First-principles data

- monoclinic strontium ruthenium lead oxide SrRuPb<sub>2</sub>O<sub>6</sub>(001) (P2<sub>1</sub>/c), 16.6 Å film: vdW-DF-cx density of states within about 0.2 eV of the Fermi level 0.379 states/eV per atom, spin polarisation near the Fermi level -2.32 %, largest spin moment on one atom 1.083 μB
- B19 WIr (Pmma), (110) surface, 8.2 Å film: r²SCAN density of states within about 0.2 eV of the Fermi level 0.786 states/eV per atom
- Ti2ZnSn (I4/mmm): MS1 density of states within about 0.2 eV of the Fermi level 0.665 states/eV per atom, mean Fermi velocity 3.804 10⁵ m/s
- hexagonal intermetallic Mg<sub>3</sub>La(0001) (P6<sub>3</sub>/mmc), 7.9 Å film: sX-LDA (remark: doubtful) density of states within about 0.2 eV of the Fermi level 0.828 states/eV per atom
- tetragonal intermetallic Ru<sub>2</sub>Al<sub>3</sub>(101) (I4/mmm), 6.0 Å film: PBEsol density of states within about 0.2 eV of the Fermi level 0.594 states/eV per atom
- tetragonal intermetallic V<sub>8</sub>Mo(100) (I4/mmm), 13.4 Å film: r²SCAN density of states within about 0.2 eV of the Fermi level 1.160 states/eV per atom
- tetragonal barium tantalum oxide Ba<sub>2</sub>TaO<sub>4</sub>(001) (I4/mmm), 13.3 Å film: r²SCAN density of states within about 0.2 eV of the Fermi level 0.343 states/eV per atom
- Hf2NbVN4 (Cm), (010) surface, 6.2 Å film: r²SCAN+rVV10 density of states within about 0.2 eV of the Fermi level 0.385 states/eV per atom
- cubic iridium silicide Ir<sub>2</sub>Si(111) (Fm-3m), 12.9 Å film: PBEsol density of states within about 0.2 eV of the Fermi level 0.837 states/eV per atom
- Ca3Mg2Al (P4/mmm), (110) surface, 10.8 Å film: HSE06 density of states within about 0.2 eV of the Fermi level 0.521 states/eV per atom
- tetragonal intermetallic Ag<sub>8</sub>In(100) (I4/mmm), 17.3 Å film: r²SCAN (remark: doubtful) density of states within about 0.2 eV of the Fermi level 0.251 states/eV per atom
- tetragonal silver cadmium aluminum oxide AgCd<sub>2</sub>AlO<sub>4</sub> (I-42m): SG4 density of states within about 0.2 eV of the Fermi level 0.189 states/eV per atom
- monoclinic chromium rhodium telluride CrRh<sub>2</sub>Te<sub>4</sub>(001) (C2/m), 5.9 Å film: r²SCAN density of states within about 0.2 eV of the Fermi level 0.689 states/eV per atom, spin polarisation near the Fermi level 19.02 %, largest spin moment on one atom 2.893 μB
- orthorhombic intermetallic Zr<sub>2</sub>Zn<sub>3</sub> (Cmcm): r²SCAN+SOC density of states within about 0.2 eV of the Fermi level 0.866 states/eV per atom
- tetragonal intermetallic Au<sub>2</sub>In(101) (I4/mcm), 9.1 Å film: r²SCAN+D3(BJ)-ATM density of states within about 0.2 eV of the Fermi level 0.325 states/eV per atom
- hexagonal yttrium manganese carbide YMnC<sub>2</sub>(11-20) (P6<sub>3</sub>/mmc), 6.7 Å film: PBEsol density of states within about 0.2 eV of the Fermi level 0.493 states/eV per atom, spin polarisation near the Fermi level -11.90 %
- orthorhombic intermetallic Ta<sub>5</sub>Ru<sub>6</sub>Pt(010) (Immm), 10.2 Å film: optB88-vdW density of states within about 0.2 eV of the Fermi level 0.597 states/eV per atom
- tetragonal intermetallic Ti<sub>4</sub>CoCu<sub>3</sub>(100) (I4mm), 10.7 Å film: r²SCAN density of states within about 0.2 eV of the Fermi level 0.796 states/eV per atom
- orthorhombic zirconium niobium silicide ZrNbSi(010) (Pnma), 7.2 Å film: PBEsol density of states within about 0.2 eV of the Fermi level 0.796 states/eV per atom
- rhombohedral titanium tantalum niobium carbide Ti<sub>2</sub>TaNbC<sub>3</sub>(11-20) (R3m), 7.7 Å film: PBEsol density of states within about 0.2 eV of the Fermi level 0.577 states/eV per atom
- NiYb, (010) film, about 10 Å thick, with Pt for the outermost Ni: PBEsol (remark: doubtful: the average over energy may be far from the value at the Fermi level itself, and can even change the other way) density of states within about 0.2 eV of the Fermi level 7.930 states/eV per atom, spin polarisation near the Fermi level -44.46 %
- rhombohedral vanadium tin sulfide VSn<sub>2</sub>S<sub>6</sub> (R-3): LDA density of states within about 0.2 eV of the Fermi level 0.420 states/eV per atom
- tetragonal tantalum nitride Ta<sub>4</sub>N<sub>5</sub> (I4/m): r²SCAN density of states within about 0.2 eV of the Fermi level 0.163 states/eV per atom
- monoclinic intermetallic SrAu<sub>2</sub>Sn<sub>2</sub>(010) (P2<sub>1</sub>/m), 6.9 Å film: PBEsol density of states within about 0.2 eV of the Fermi level 0.555 states/eV per atom